Calculated properties

Calculations on a Zr vacancy (V_Zr) in triclinic hafnium zirconium oxide (Hf₃ZrO₈) [P1, #1] with r2SCAN with HSE06 band edges yield a (0/+) CTL above the VBM of 1.17 eV, a donor ionization energy (0/+) of 4.61 eV, an acceptor ionization energy (-/0) of 1.43 eV, a (-/0) CTL below the CBM of 4.35 eV, a (2-/-) CTL above the VBM of 1.66 eV and a (2-/-) CTL below the CBM of 4.12 eV.
With r2SCAN, we obtain for the (001) surface of Ba2LaTaO6 [C2/m] (ending in half a plane of La over O, from the bulk band edges) a CBM depth below vacuum of -0.92 eV.
With r2SCAN with HSE06 band edges, we obtain for Se vacancy in marcasite-type FeSe2 [Pnnm] a (0/+) CTL above the VBM of 0.71 eV, a donor ionization energy (0/+) of 0.88 eV, an acceptor ionization energy (-/0) of 0.72 eV, a (-/0) CTL below the CBM of 0.87 eV, a (2-/-) CTL above the VBM of 0.90 eV and a (2-/-) CTL below the CBM of 0.69 eV.
Calculations on a B antisite on the N site (B_N) in tetragonal Ca₃BN₃ [P4/mmm, #123] (site 2g at 0 0 0.33, in the growth that favours it most) with r2SCAN with HSE06 band edges (remark: further charges may be stable) yield a formation energy in the -1 charge state with the Fermi level at the valence band maximum of 3.02 eV and a formation energy in the -2 charge state with the Fermi level at the valence band maximum of 3.75 eV.
Calculations on the (100) tetragonal intermetallic Ti₃PtGa₂ surface [P4/mmm, #123] (half a layer of PtGa₂ termination above 3 Ti) with r2SCAN yield an electron work function of 4.41 eV.
With PBE0, we obtain for a F–Zr defect pair (F_O–Zr_Y) in cubic Y₂O₃ [Ia3̄, #206] a (+/2+) CTL above the VBM of 4.91 eV, a (0/+) CTL above the VBM of 5.11 eV, an acceptor ionization energy (-/0) of 5.66 eV and a (2-/-) CTL above the VBM of 5.92 eV.
Calculations on an Y self-interstitial (Yᵢ) in γ-Y₂Si₂O₇ with HSE06 yield a (2+/3+) CTL above the VBM of 4.07 eV, a (2+/3+) CTL below the CBM of 2.66 eV, a (+/2+) CTL above the VBM of 5.11 eV, a (+/2+) CTL below the CBM of 1.61 eV, a (0/+) CTL above the VBM of 5.92 eV and a donor ionization energy (0/+) of 0.81 eV.
With r2SCAN with HSE06 band edges, we obtain for Se on In's site in Cu2InBSe4 [I-4] an emission bandwidth at 300 K for hole capture by a center of charge -1 of 0.30 eV.